{"formula": "Sr(OH)I (strontium hydroxide iodide)", "sg": "C2/m, No. 12", "xc": "r2SCAN", "conduction-band effective mass at 11° from [10−1] [m_0]": 0.35, "electron effective mass perpendicular to that direction [m_0]": 0.33}